ωB97M-V//ωB97X-D3(BJ) predicts that gaseous TaF5(NCMe) (name: (acetonitrile)pentafluorotantalum) (remark: not checked against measurements; the ion may have a lower form) has an adiabatic electron affinity of 1.08 eV.
PBE0-D3(BJ)//ωB97X-D3(BJ) predicts that gaseous Fe(iPr-amd)2 (name: bis(N,N'-diisopropylacetamidinato)iron) (remark: not checked against measurements; more diffuse functions might bind the anion more; the ion is at best metastable) has an adiabatic electron affinity of -0.34 eV and an anion vertical detachment energy of -0.02 eV.
ωB97M-V//ωB97X-D3(BJ) gives gaseous P(NHtBu)2 (name: bis(tert-butylamido)phosphorus) (remark: not checked against measurements) an adiabatic electron affinity of 0.64 eV.
B2GP-PLYP-D3(BJ)//ωB97X-D3(BJ) gives gaseous ScCl3(NCMe) (name: (acetonitrile)trichloroscandium) (remark: not checked against measurements) an adiabatic electron affinity (the anion is rearranged) of 1.37 eV and an anion vertical detachment energy (the anion is rearranged) of 3.25 eV.
r²SCAN-D4//ωB97X-D3(BJ) gives gaseous Hf(NMe2)3(SMe) (name: tris(dimethylamido)(methanethiolato)hafnium) (remark: not checked against measurements; the ion is at best metastable) an adiabatic electron affinity of -0.25 eV and an anion vertical detachment energy of 0.47 eV.